First-principles data

alpha-aluminum(III) oxide in R-3c, rhombohedral, antimony on the aluminum site, charge state 0, defect concentration 1×10²⁰ cm⁻³, T = 300 K, within the RTA by HSE06 (partly with r2SCAN force constants) + T-matrix and Boltzmann transport (remark: the same calculation in r2SCAN missed its lab check; may not be converged in the phonon mesh) -> phonon frequency at 50% cumulative lattice thermal conductivity 5.0 THz, Λph at 50% cumulative κph 34 nm
single Co adatom at a triangular-microfacet step edge (B step) on the (111) face of Cu by transition-state theory on RPBE with r2SCAN+rVV10's prefactor (remark: the same calculation in r2SCAN+rVV10 missed its lab check on barriers; the prefactor is assumed, and may be tenfold off; only a scale, as the barrier is under 3 kT) -> exchange rate per path for step descent at 250 °C 1.6e+11 s⁻¹, exchange rate per path for step descent at 400 °C 2.8e+11 s⁻¹
rutile TiO₂ with 2 Y_Ti and 1 V_O per 8-f.u. cell, lowest-energy configuration found, (110) film epitaxially strained to MoO₂, space group C2, axes of the ideal rutile cell with a ≤ b by GGA-PBEsol (remark: not checked against measurements; the rutile cell is partly reconstructed; an anion lies between two sites, so this means little; functionals give different space groups; for one orientation of the dopants; undoped rutile TiO2 comes out much too soft; includes local shifts around the defects) -> mean Ti polar displacement along the a axis 0.098 Å, average polar displacement of Ti along b 0.098 Å, average polar shift of Ti in the c direction 0.000 Å, polarization estimated from nominal ionic charges 9.5 μC/cm²
c-boron nitride, vanadium on the boron site, lowest-energy configuration for each charge state by HSE06 hybrid DFT (remark: not checked against measurements) -> isotropic elastic dipole in charge state 0 (positive for lattice expansion) 27.5 eV